First-principles data

LAK on r2SCAN geometries run on amorphous In-Zn oxide (In:Zn = 1:3), O atom (bonded to 4 Zn; 3.55 Å from the defect) at an O vacancy holding one H (charge +1; as H on metal; the missing O was bonded to 1 In and 3 Zn; nearest metals Zn at 1.9 Å, Zn at 2.0 Å, In at 2.3 Å, Zn at 2.4 Å and Zn at 3.1 Å) (remark: such values missed their lab check; a learned potential made the glass) finished: electric quadrupole coupling constant C_Q of the O-17 nucleus = 0.97 MHz
LAK on r2SCAN geometries run on amorphous InGaZnO4 generated with a cooling rate of 270 K/ps, O atom (bonded to 1 In, 1 Ga and 2 Zn; 3.86 Å from the defect) at interstitial H (charge -1; as H on metal; nearest metals Zn at 1.6 Å, In at 1.8 Å, Ga at 2.5 Å, Zn at 3.0 Å and In at 3.2 Å) (remark: such values missed their lab check; a learned potential made the glass; usually not the lowest form at this charge) finished: electric quadrupole coupling constant C_Q of the O-17 nucleus = -2.07 MHz
HSE06 on r2SCAN geometries run on amorphous In-Ga-Zn oxide (In:Ga:Zn = 1:3:6), O atom (bonded to 1 Ga and 2 Zn; 2.96 Å from the defect) at interstitial H (charge +1; as a hydroxyl; nearest metals Zn at 2.4 Å, Zn at 2.5 Å, Zn at 2.7 Å, Ga at 2.9 Å and In at 2.9 Å) (remark: such values missed their lab check; a learned potential made the glass) finished: electric quadrupole coupling constant C_Q of the O-17 nucleus = 4.99 MHz
DFT-r2SCAN run on amorphous In-Zn-O with In:Zn = 1:1, O atom (bonded to 2 In and 2 Zn; 2.84 Å from the defect) at an O vacancy (charge +2; the missing O was bonded to 3 In and 1 Zn; nearest metals Zn at 2.1 Å, In at 2.2 Å, In at 2.5 Å, In at 2.7 Å and Zn at 3.4 Å) (remark: such values missed their lab check; a learned potential made the glass; the sign means little, as η is near 1) finished: electric quadrupole coupling constant C_Q of the O-17 nucleus = -1.60 MHz, asymmetry ηQ of the quadrupole coupling tensor = 0.97
DFT-r2SCAN run on a-In–Ga–Zn–O with cation ratio In:Ga:Zn = 5:1:3, O atom (bonded to 4 In; 3.36 Å from the defect) at interstitial H (charge +1; as a hydroxyl; nearest metals Zn at 2.3 Å, In at 2.6 Å, In at 2.7 Å, In at 2.7 Å and Zn at 3.0 Å) (remark: such values missed their lab check; a learned potential made the glass) finished: electric quadrupole coupling constant C_Q of the O-17 nucleus = -1.64 MHz, asymmetry ηQ of the quadrupole coupling tensor = 0.61
DFT-r2SCAN run on amorphous In-Ga-Zn oxide (In:Ga:Zn = 1:1:4), O atom (bonded to 1 In, 1 Ga and 1 Zn; 3.88 Å from the defect) at interstitial H (charge +1; as a hydroxyl; nearest metals Ga at 2.5 Å, Zn at 2.5 Å, Zn at 2.5 Å, Zn at 2.6 Å and Zn at 2.9 Å) (remark: such values missed their lab check; a learned potential made the glass) finished: electric quadrupole coupling constant C_Q of the O-17 nucleus = 5.27 MHz, asymmetry ηQ of the quadrupole coupling tensor = 0.53
HSE06 on r2SCAN geometries run on amorphous In-Ga oxide (In:Ga = 3:1), O atom (bonded to 2 In and 1 Ga; 3.10 Å from the defect) at an O vacancy holding two H (charge 0; as two H on metals; the missing O was bonded to 1 In and 2 Ga; nearest metals Ga at 1.8 Å, In at 2.2 Å, Ga at 2.5 Å, Ga at 2.9 Å and Ga at 3.5 Å) (remark: such values missed their lab check; a learned potential made the glass) finished: electric quadrupole coupling constant C_Q of the O-17 nucleus = -5.51 MHz
r2SCAN with semicore states run on a-In–Ga–Zn–O with cation ratio In:Ga:Zn = 1:2:1, O atom (bonded to 1 In, 1 Ga and 2 Zn at 1.92 to 2.41 Å), defect-free, quenched sample 4 (remark: such values missed their lab check; a learned potential made the glass) finished: electric quadrupole coupling constant C_Q of the O-17 nucleus = 2.01 MHz
HSE06 on r2SCAN geometries run on amorphous In-Ga-O with In:Ga = 1:1, O atom (bonded to 1 In and 2 Ga; 2.97 Å from the defect) at interstitial H (charge -1; as H on metal; nearest metals In at 1.9 Å, In at 2.0 Å, Ga at 2.6 Å, In at 2.9 Å and Ga at 3.4 Å) (remark: such values missed their lab check; a learned potential made the glass; usually not the lowest form at this charge; includes a lasting rearrangement of the glass) finished: electric quadrupole coupling constant C_Q of the O-17 nucleus = -4.34 MHz
LAK on r2SCAN geometries run on amorphous In-Ga-O with In:Ga = 2:1, O atom (bonded to 2 In and 1 Ga at 1.80 to 2.19 Å), defect-free, quenched sample 1 (remark: such values missed their lab check; a learned potential made the glass) finished: electric quadrupole coupling constant C_Q of the O-17 nucleus = 4.63 MHz
DFT-r2SCAN run on amorphous In-Ga-Zn oxide (In:Ga:Zn = 4:2:3), O atom (bonded to 1 In, 1 Ga and 1 Zn; 3.57 Å from the defect) at interstitial H (charge +1; as a hydroxyl; nearest metals Ga at 2.4 Å, In at 2.7 Å, Ga at 2.8 Å, In at 2.8 Å and In at 2.8 Å) (remark: such values missed their lab check; a learned potential made the glass) finished: electric quadrupole coupling constant C_Q of the O-17 nucleus = 5.60 MHz, asymmetry ηQ of the quadrupole coupling tensor = 0.50
HSE06 on r2SCAN geometries run on a-In–Ga–Zn–O with cation ratio In:Ga:Zn = 2:1:1, O atom (bonded to 1 In, 1 Ga and 1 Zn; 2.96 Å from the defect) at an O vacancy holding one H (charge +1; as H on metal; the missing O was bonded to 2 In and 2 Zn; nearest metals Zn at 2.0 Å, In at 2.2 Å, In at 2.2 Å, Zn at 2.5 Å and Zn at 3.5 Å) (remark: such values missed their lab check; a learned potential made the glass) finished: electric quadrupole coupling constant C_Q of the O-17 nucleus = 3.70 MHz
DFT-r2SCAN run on amorphous In-Ga oxide (In:Ga = 1:2), O atom (bonded to 2 In and 1 Ga; 3.59 Å from the defect) at interstitial H (charge -1; as H on metal; nearest metals In at 1.8 Å, In at 2.0 Å, Ga at 2.8 Å, In at 3.0 Å and In at 3.6 Å) (remark: such values missed their lab check; a learned potential made the glass; usually not the lowest form at this charge; includes a lasting rearrangement of the glass) finished: electric quadrupole coupling constant C_Q of the O-17 nucleus = 4.93 MHz, asymmetry ηQ of the quadrupole coupling tensor = 0.25
HSE06 on r2SCAN geometries run on amorphous In2O3 (a-In2O3), O atom (bonded to 4 In; 2.66 Å from the defect) at an O vacancy holding two H (charge +2; as one H on metal and a hydroxyl; the missing O was bonded to 4 In; nearest metals In at 1.9 Å, In at 2.2 Å, In at 2.3 Å, In at 2.5 Å and In at 3.7 Å) (remark: such values missed their lab check; a learned potential made the glass) finished: electric quadrupole coupling constant C_Q of the O-17 nucleus = 3.21 MHz
LAK on r2SCAN geometries run on amorphous In-Ga-Zn oxide (In:Ga:Zn = 4:1:1), O atom (bonded to 2 Ga and 1 Zn; 2.48 Å from the defect) at an O vacancy holding one H (charge -1; as H on metal; the missing O was bonded to 1 In and 2 Ga; nearest metals Zn at 1.7 Å, In at 1.8 Å, In at 2.3 Å, In at 2.4 Å and Ga at 3.5 Å) (remark: such values missed their lab check; a learned potential made the glass; metals trap two of the electrons, and in HSE06 such forms are almost never as stable as charge +1) finished: electric quadrupole coupling constant C_Q of the O-17 nucleus = 5.03 MHz
HSE06 on r2SCAN geometries run on a-In–Ga–Zn–O with cation ratio In:Ga:Zn = 1:3:2, O atom (neighbours Ga at 1.81 Å (which has 4 O), Ga at 1.82 Å (4 O); 3.42 Å from the defect) at an O vacancy holding one H (charge -1; as H on metal; the missing O was bonded to 1 In, 1 Ga and 1 Zn; nearest metals Zn at 1.5 Å, Ga at 1.6 Å, In at 2.4 Å, Ga at 3.1 Å and Zn at 3.3 Å) (remark: such values missed their lab check; a learned potential made the glass; the structure isn't a minimum in HSE06; metals trap two of the electrons, and in HSE06 such forms are almost never as stable as charge +1) finished: electric quadrupole coupling constant C_Q of the O-17 nucleus = 5.02 MHz, asymmetry ηQ of the quadrupole coupling tensor = 0.82
DFT-r2SCAN run on amorphous In-Ga-Zn oxide (In:Ga:Zn = 2:1:2), O atom (bonded to 1 In, 1 Ga and 1 Zn; 3.68 Å from the defect) at an O vacancy (charge +2; the missing O was bonded to 2 In, 1 Ga and 1 Zn; nearest metals Zn at 2.0 Å, Ga at 2.4 Å, In at 2.4 Å, In at 2.4 Å and Zn at 3.2 Å) (remark: such values missed their lab check; a learned potential made the glass; includes a lasting rearrangement of the glass) finished: electric quadrupole coupling constant C_Q of the O-17 nucleus = 2.80 MHz, asymmetry ηQ of the quadrupole coupling tensor = 0.87
r2SCAN with semicore states run on amorphous In-Ga-Zn oxide (In:Ga:Zn = 3:1:2), O atom (bonded to 3 In and 1 Zn at 1.97 to 2.32 Å), defect-free, quenched sample 7 (remark: such values missed their lab check; a learned potential made the glass) finished: electric quadrupole coupling constant C_Q of the O-17 nucleus = -3.83 MHz
DFT-r2SCAN run on a-In–Ga–Zn–O with cation ratio In:Ga:Zn = 1:4:1, O atom (bonded to 1 In, 1 Ga and 1 Zn; 2.52 Å from the defect) at an O vacancy holding two H (charge 0; as two H on metals; the missing O was bonded to 3 Ga; nearest metals Ga at 1.8 Å, Ga at 2.0 Å, Ga at 2.4 Å, Ga at 2.8 Å and Zn at 3.2 Å) (remark: such values missed their lab check; a learned potential made the glass) finished: electric quadrupole coupling constant C_Q of the O-17 nucleus = 5.31 MHz, asymmetry ηQ of the quadrupole coupling tensor = 0.43
HSE06 on r2SCAN geometries run on amorphous In-Ga-Zn oxide (In:Ga:Zn = 3:2:1), O atom (bonded to 4 In at 2.10 to 2.26 Å), defect-free, quenched sample 2 (remark: such values missed their lab check; a learned potential made the glass) finished: electric quadrupole coupling constant C_Q of the O-17 nucleus = 2.79 MHz
LAK on r2SCAN geometries run on a-In–Ga–Zn–O with cation ratio In:Ga:Zn = 10:1:1, O atom (bonded to 2 In and 2 Zn; 3.14 Å from the defect) at an O vacancy holding two H (charge 0; as two H on metals; the missing O was bonded to 2 In, 1 Ga and 1 Zn; nearest metals Ga at 2.2 Å, Zn at 2.2 Å, In at 2.2 Å, In at 2.3 Å and In at 3.6 Å) (remark: such values missed their lab check; a learned potential made the glass) finished: electric quadrupole coupling constant C_Q of the O-17 nucleus = 2.80 MHz
LAK on r2SCAN geometries run on amorphous In-Ga oxide (In:Ga = 1:5), O atom (bonded to 2 Ga; to 3 Ga without the defect; 1.61 Å from the defect) at interstitial H (charge -1; as a hydroxyl; nearest metals Ga at 2.4 Å, Ga at 2.4 Å, In at 2.5 Å, In at 2.6 Å and Ga at 3.0 Å) (remark: such values missed their lab check; a learned potential made the glass; metals trap two of the electrons, and in HSE06 such forms are almost never as stable as charge +1) finished: electric quadrupole coupling constant C_Q of the O-17 nucleus = -4.23 MHz
HSE06 on r2SCAN geometries run on amorphous Ga2O3 (a-Ga2O3), O atom (neighbours Ga at 1.78 Å (which has 4 O), Ga at 1.78 Å (4 O); 3.63 Å from the defect) at an O vacancy (charge 0; the missing O was bonded to 3 Ga; nearest metals Ga at 1.3 Å, Ga at 1.7 Å, Ga at 2.4 Å, Ga at 3.3 Å and Ga at 3.7 Å) (remark: such values missed their lab check; a learned potential made the glass) finished: electric quadrupole coupling constant C_Q of the O-17 nucleus = -4.89 MHz, asymmetry ηQ of the quadrupole coupling tensor = 0.83
DFT-r2SCAN run on amorphous In-Zn-O with In:Zn = 1:5, O atom (bonded to 1 In and 2 Zn; 2.77 Å from the defect) at an O vacancy holding one H (charge -1; as H on metal; the missing O was bonded to 3 In; nearest metals In at 2.1 Å, In at 2.1 Å, In at 2.3 Å, In at 3.5 Å and Zn at 3.5 Å) (remark: such values missed their lab check; a learned potential made the glass; it may ionize in a larger cell; metals trap two of the electrons, and in HSE06 such forms are almost never as stable as charge +1) finished: electric quadrupole coupling constant C_Q of the O-17 nucleus = 4.39 MHz, asymmetry ηQ of the quadrupole coupling tensor = 0.50
DFT-r2SCAN run on a-In–Ga–Zn–O with cation ratio In:Ga:Zn = 1:1:2, O atom (bonded to 1 In, 1 Ga and 2 Zn; to 1 Ga and 3 Zn without the defect; 3.85 Å from the defect) at an O vacancy (charge +2; the missing O was bonded to 1 In, 1 Ga and 2 Zn; nearest metals Zn at 1.7 Å, In at 2.3 Å, Ga at 2.5 Å, Zn at 3.1 Å and Zn at 3.3 Å) (remark: such values missed their lab check; a learned potential made the glass; includes a lasting rearrangement of the glass) finished: electric quadrupole coupling constant C_Q of the O-17 nucleus = -2.92 MHz, asymmetry ηQ of the quadrupole coupling tensor = 0.63
r2SCAN with semicore states run on a-In–Ga–Zn–O with cation ratio In:Ga:Zn = 2:2:1, O atom (bonded to 1 In, 1 Ga and 1 Zn at 1.89 to 2.07 Å), defect-free, quenched sample 4 (remark: such values missed their lab check; a learned potential made the glass) finished: electric quadrupole coupling constant C_Q of the O-17 nucleus = 3.34 MHz
HSE06 on r2SCAN geometries run on amorphous Ga-Zn-O with Ga:Zn = 5:1, O atom (bonded to 2 Ga and 1 Zn; 3.69 Å from the defect) at interstitial H (charge +1; as a hydroxyl; nearest metals Ga at 2.5 Å, Ga at 2.5 Å, Zn at 2.6 Å, Zn at 2.9 Å and Ga at 3.1 Å) (remark: such values missed their lab check; a learned potential made the glass) finished: electric quadrupole coupling constant C_Q of the O-17 nucleus = 5.84 MHz
DFT-r2SCAN run on amorphous Ga-Zn oxide (Ga:Zn = 1:2), O atom (bonded to 1 Ga and 2 Zn at 1.80 to 1.93 Å), defect-free, quenched sample 2 (remark: such values missed their lab check; a learned potential made the glass) finished: electric quadrupole coupling constant C_Q of the O-17 nucleus = 4.10 MHz, asymmetry ηQ of the quadrupole coupling tensor = 0.56
DFT-r2SCAN run on amorphous In-Zn-O with In:Zn = 1:2, O atom (bonded to 1 In and 3 Zn; 3.42 Å from the defect) at an O vacancy holding two H (charge 0; as two H on metals; the missing O was bonded to 4 In; nearest metals In at 2.3 Å, In at 2.6 Å, In at 2.6 Å, In at 2.8 Å and Zn at 3.0 Å) (remark: such values missed their lab check; a learned potential made the glass) finished: electric quadrupole coupling constant C_Q of the O-17 nucleus = 1.76 MHz, asymmetry ηQ of the quadrupole coupling tensor = 0.59